Computed values

compound	space group	case	theory	result
Sr2HfPbO6	P4/mmm	-	r²SCAN	calculated band gap 1.13 eV
VWO5	I4mm	7.5 GPa	r²SCAN	volume 15.7 Å³/atom